Computed values

According to r²SCAN+rVV10, Ag2WS4 [I-42m] (no spin) has a mean atomic volume of 23.9 Å³/atom.